Simulation summary

With PET-OMat-S (machine-learned potential), we obtain for Al12Co2Ni in No. 12 a θD from elastic constants of 507.9 K. With r2SCAN+rVV10, we obtain for HgP2Sr2 in No. 36 a ΔHf of -1.02 eV/atom. Calculations on neutral Sn on the Ge site (site 4 of 4) in ordered Sn0.125Si0.375Ge0.5 in No. 42 (relative to the pure elements, supercell of 32 atoms) with DFT-LDA yield a formation energy of 0.44 eV. With MS0, we obtain for vanadium replacing Cr in cubic Laves phase Cr2Nb (1-in-16 replacement) a ΔE_sub of -0.55 eV.